When CsCuHfSe2S(010) surface (space group Cmcm) is calculated with r2SCAN, the E_vac − E_VBM is 1.6 eV.